Simulation summary

When FeH2Cl2 (Cccm) is calculated with r2SCAN+U+rVV10, the in-plane effective electron mass m*e,∥ is 31 m0, the electron density-of-states effective mass is 18 m0, the CB effective density of states at room temperature is 1.9e+21 per cm³, the splitting between the lowest CB and the next like-spin CB is 0.00 eV, the effective hole mass is 5.1 m0 and the hole effective mass parallel to the layers is 5.0 m0.
We ran r2SCAN+U shifted to the HSE06 gap on FeIn2O4 (I41/amd) and found that its calculated blueshift of the absorption onset from the bandgap is 1.69 eV, its optical absorption edge at 10 μm⁻¹ (direct transitions only) is 4.07 eV, its optical absorption coefficient for vertical transitions at a wavelength of 589 nm is 0.019 per μm and its ideal solar cell efficiency for a 0.5 μm thick absorber with direct absorption only is 2.7 %.
When Ca3Rh3Zn (Cmcm) is calculated with r2SCAN meta-GGA, the Ca 3d projected DOS at the Fermi level (states/eV per Ca atom) is 0.097, the Rh 4d projected DOS at the Fermi level (states/eV per Rh atom) is 0.59 and the Zn 3d projected DOS at the Fermi level (states/eV per Zn atom) is 0.021.
When C10H12CuN4O4 (P21/c) is calculated with r2SCAN+rVV10, the elastic constant C46 is 1.6 GPa.
Measurements on BaSnO3 (perovskite, Pm-3m) find a band gap of 3.1 eV. We ran HSE06 hybrid DFT on BaSnO3 (R-3m) and found that its calculated electronic band gap is 4.0 eV.
When Ni3In2Te2 (R-3m) is calculated with r2SCAN meta-GGA, the reflectance dip wavelength is 390 nm and the R at the reflectance dip is 46 %.
When Mg14CrVO16 (Pmmm) is calculated with r2SCAN+U, the ΔE to next VB (same spin) is 0.65 eV.
When La2Ni3PtSb4 (P-4m2) is calculated with r2SCAN meta-GGA, the formation energy from the elements is -0.8 eV atom⁻¹.
When CsBS3O11 (P21/c) is calculated with r2SCAN meta-GGA, the elastic constant C11 is 20.4 GPa, the elastic constant C12 is 10.1 GPa, the elastic constant C13 is 8.2 GPa, the elastic constant C22 is 13.5 GPa, the elastic constant C23 is 8.6 GPa and the elastic constant C33 is 30.5 GPa.
We ran r2SCAN meta-GGA on Sb2O5 (C2/c) and found that its elastic constant C11 is 303 GPa, its elastic constant C12 is 79.8 GPa, its elastic constant C13 is 92.7 GPa, its elastic constant C22 is 234 GPa, its elastic constant C23 is 116 GPa and its elastic constant C33 is 260 GPa.
We ran r2SCAN+rVV10 shifted to the HSE06 gap on C12H10Br2O3 (P-1) and found that its optical absorption edge at 1 μm⁻¹ (direct transitions only) is 4.26 eV, its calculated blueshift of the absorption onset from the bandgap is 0.07 eV, its optical absorption edge at 10 μm⁻¹ (direct transitions only) is 4.38 eV, its optical absorption coefficient for vertical transitions at a wavelength of 589 nm is 0.00 per μm and its ideal solar cell efficiency for a 0.5 μm thick absorber with direct absorption only is 0.0 %.
When Cu2PtBr6 (R-3) is calculated with r2SCAN+rVV10, the energy separation between the two highest valence bands is 0.00 eV.
We ran r2SCAN meta-GGA on CoRh6Ga5 (Immm) and found that its average volume of cobalt atoms by Bader partitioning is 10.5 Å^3, its average volume of rhodium atoms by Bader partitioning is 16.1 Å^3 and its average volume of gallium atoms by Bader partitioning is 10.7 Å^3.
When Sc2Ag3Ga2 (Cmmm) is calculated with r2SCAN meta-GGA, the resistivity–mean free path product along the worst axis is 19.5 ×10⁻¹⁶ Ω m².
We ran r2SCAN meta-GGA on Ba3As2O6 (P-1) and found that its average volume of barium atoms by Bader partitioning is 24.6 Å^3, its average volume of arsenic atoms by Bader partitioning is 18.7 Å^3 and its average volume of oxygen atoms by Bader partitioning is 16.1 Å^3.
When C19H14F3N3 (P-1) is calculated with r2SCAN + spin-orbit coupling, the spin-splitting energy ΔE (VB) is 0.00 meV, the spin-splitting coefficient αVB is 0.00 eV Å, the spin splitting of the conduction band is 0.00 meV and the CB spin-splitting coefficient α is 0.00 eV Å.
We ran r2SCAN meta-GGA on PtZnAl (Cmcm) and found that its Re(ε) at 633 nm is -3.3 and its Im(ε) at 633 nm is 5.9.
When Y2Rh3ZnSi4 (P-4m2) is calculated with r2SCAN meta-GGA, the plasma frequency ωp is 4.41 eV, the √⟨v_F²⟩ is 5.03 ×10⁵ m/s, the figure of merit ρ0λ is 13.6 ×10⁻¹⁶ Ω m², the lowest Drude plasma frequency is 2.81 eV, the ωp,max is 5.03 eV and the resistivity–mean free path product along the best axis is 10.7 ×10⁻¹⁶ Ω m².
We ran r2SCAN+U on SrCoF6 (R-3) and found that its elastic constant C11 is 41.2 GPa, its elastic constant C12 is 12.1 GPa, its elastic constant C13 is 15.6 GPa, its elastic constant C33 is 53.7 GPa, its elastic constant C44 is 23.2 GPa and its elastic constant C14 is -8.5 GPa.
When La4Sb2AsS (P2/m) is calculated with r2SCAN+rVV10, the cell volume per atom is 31 Å³/atom.
When Cu3GaS4 (I-42m) is calculated with r2SCAN meta-GGA, the principal EFG component Vzz at the Ga site is -0.30 ×10²¹ V/m², the Ga-site field-gradient asymmetry parameter is 0.00, the size of the Ga NMR quadrupolar coupling CQ is 1.24 MHz, the maximum gallium nuclear quadrupole resonance (NQR) frequency is 0.619 MHz, the principal EFG component Vzz at the S site is 4.63 ×10²¹ V/m² and the S-site field-gradient asymmetry parameter is 0.15.
When LaNiScS3 (P21/m) is calculated with r2SCAN meta-GGA, the magnetization M is 0.0 μB per atom.
We ran r2SCAN+U+rVV10 on Mn3IBr7 (Cm) and found that its principal EFG component Vzz at the I site is -10.1 ×10²¹ V/m², its I-site field-gradient asymmetry parameter is 0.09, its size of the I NMR quadrupolar coupling CQ is 167 MHz and its maximum iodine nuclear quadrupole resonance (NQR) frequency is 50.1 MHz.
We ran r2SCAN+rVV10 on Cs2OsCl4F2 (I4/mmm) and found that its size of the Cl NMR quadrupolar coupling CQ is 34.6 MHz, its maximum chlorine nuclear quadrupole resonance (NQR) frequency is 17.7 MHz, its principal EFG component Vzz at the F site is 12.0 ×10²¹ V/m² and its F-site field-gradient asymmetry parameter is 0.00.
We ran r2SCAN meta-GGA on BaAuSn2 (Cmcm) and found that its perceptual lightness L* is 75, its CIELAB red-green coordinate a* is -1, its b* value is -1 and its C* is 1.
When ScRh2Cu (P4/mmm) is calculated with r2SCAN meta-GGA, the slope of ln(magnetic moment) vs. ln(volume) is 1.98 and the modulus of hydrostatic compression is 174 GPa.
We ran r2SCAN meta-GGA on CrCoRh4Ga2 (P4/mmm) (remark: metallic, and in good metals electrons carry most of the heat) and found that its B/G ratio is 2.23, its longitudinal acoustic velocity is 5.77 km/s, its shear wave velocity is 3.06 km/s, its mean sound speed is 3.42 km/s, its Debye temperature θD is 430 K and its κ_min is 1.2 W/(m K).
When MgHf3Rh4 (R-3m) is calculated with r2SCAN meta-GGA, the C_abs/V of a small sphere in water (400–700 nm) is 15 μm²/μm³ and the C_abs/V of a small sphere in water (700–1350 nm) is 9.6 μm²/μm³.
We ran r2SCAN shifted to the HSE06 gap on CsBaNp2O7 (P4/mmm) and found that its calculated blueshift of the absorption onset from the bandgap is 0.06 eV, its optical absorption edge at 10 μm⁻¹ (direct transitions only) is 2.38 eV, its optical absorption coefficient for vertical transitions at a wavelength of 589 nm is 0.00 per μm and its ideal solar cell efficiency for a 0.5 μm thick absorber with direct absorption only is 14.5 %.
We ran r2SCAN+U on LuWO4 (I41/a) and found that its size of the spin moment per tungsten atom with spin-orbit interaction included is 0.37 μB.
When CaIn4Ga2 (Cmmm) is calculated with r2SCAN meta-GGA, the absorptive part of the interband relative permittivity at 0.5 eV is 110, the absorptive part of the interband relative permittivity at 0.75 eV is 98, the absorptive part of the interband relative permittivity at 1 eV is 63, the absorptive part of the interband relative permittivity at 1.25 eV is 43, the absorptive part of the interband relative permittivity at 1.5 eV is 38 and the absorptive part of the interband relative permittivity at 2 eV is 27.
We ran r2SCAN+rVV10 on C18H12CuS12 (P-1) and found that its principal EFG component Vzz at the Cu site is 2.39 ×10²¹ V/m², its Cu-site field-gradient asymmetry parameter is 0.76, its size of the Cu NMR quadrupolar coupling CQ is 12.7 MHz and its maximum copper nuclear quadrupole resonance (NQR) frequency is 6.93 MHz.